* K5SbO5 [#5]: r²SCAN EFG Vzz (Sb) 5.77 ×10²¹ V/m², EFG asymmetry parameter η at the Sb site 0.69, magnitude of e²qQ/h at the Sb site 75.7 MHz, highest pure quadrupole resonance frequency of antimony 21.1 MHz
* Ba2CuMgMn2F14 [#2]: r2SCAN+U EFG Vzz (Mg) -0.86 ×10²¹ V/m², EFG asymmetry parameter η at the Mg site 0.82, magnitude of e²qQ/h at the Mg site 4.15 MHz, highest pure quadrupole resonance frequency of magnesium 1.13 MHz
* TaNb3V8 [P3m1]: r²SCAN EFG Vzz (Ta) 5.19 ×10²¹ V/m², EFG asymmetry parameter η at the Ta site 0.00, magnitude of e²qQ/h at the Ta site 398 MHz, highest pure quadrupole resonance frequency of tantalum 85.2 MHz
* CaPtAuAl5 [Imm2]: r²SCAN EFG Vzz (Ca) 3.68 ×10²¹ V/m², EFG asymmetry parameter η at the Ca site 0.18, magnitude of e²qQ/h at the Ca site 3.63 MHz, highest pure quadrupole resonance frequency of calcium 0.776 MHz
* Zn3TeS2 [#9]: r²SCAN EFG Vzz (Te) -3.78 ×10²¹ V/m², EFG asymmetry parameter η at the Te site 0.45
* Pb2TiO4 [#62]: r²SCAN EFG Vzz (Ti) -5.16 ×10²¹ V/m², EFG asymmetry parameter η at the Ti site 0.29, magnitude of e²qQ/h at the Ti site 30.8 MHz, highest pure quadrupole resonance frequency of titanium 6.54 MHz
* MoRh2Ir [#40]: r²SCAN EFG Vzz (Mo) 2.76 ×10²¹ V/m², EFG asymmetry parameter η at the Mo site 0.82, magnitude of e²qQ/h at the Mo site 1.47 MHz, highest pure quadrupole resonance frequency of molybdenum 0.399 MHz
* ScNbSb [#139]: r²SCAN EFG Vzz (Sc) -2.58 ×10²¹ V/m², EFG asymmetry parameter η at the Sc site 0.00, magnitude of e²qQ/h at the Sc site 13.7 MHz, highest pure quadrupole resonance frequency of scandium 2.94 MHz, EFG Vzz (Nb) -8.51 ×10²¹ V/m², EFG asymmetry parameter η at the Nb site 0.20